DFT results

vdW-DF2 gives Ca2IrNi (R3m, no. 160) (at the lattice parameters of Sr2IrNi) a calculated bandgap energy of 0.0 eV. PET-OMAD-S (machine-learned potential) predicts that CsRbAgSb (Ama2, no. 40) ((001)-plane biaxial strain: -1.5%) has an E_strained − E_unstrained of 2.065 meV per atom and a mean in-plane stress σ∥ (positive = tensile) of -0.590 GPa.